Simulation summary

With r2SCAN+rVV10, we obtain for monoclinic BeS3Zn2 (Cc) a V/N of 17.5 Å3/atom.
With HSE06 with spin-orbit coupling, we obtain for orthorhombic I9In4K3Na2 (Immm) a calculated band gap Eg of 2.01 eV.
With DFT-r2SCAN, we obtain for cubic Pt (331) (Fm-3m) a surface energy per unit area of 1.90 J/m2. When Pt (Fm-3m) is measured, the mean surface energy is 2.28 J/m² (polycrystal).
Calculations on Sr2BiFeSb2O12 (P312) with DFT-r2SCAN yield a bulk modulus B of 100 GPa.
With DFT-r2SCAN, we obtain for monoclinic ordered In0.5Ga1.5O3 (Cm) a bulk modulus B of 164 GPa.
Calculations on orthorhombic BiGeTe3 (Cmc21) with r2SCAN+rVV10 yield a magnetic moment per atom of 0.00 Bohr magnetons per atom.
Calculations on rhombohedral CsHf2LuO6 (R-3) with DFT-r2SCAN yield a bulk modulus B of 55 GPa.
Calculations on cubic GePtS (P213) with r2SCAN+rVV10 yield an average surface energy of the equilibrium crystal shape of 1.56 J/m2, a surface area fraction of the dominant form on the equilibrium crystal shape of 49 %, a flatness of the equilibrium crystal shape of 1, a crystal elongation from the Wulff construction of 1 and a formation energy E_f of 5 nm NPs of -0.459 eV/atom.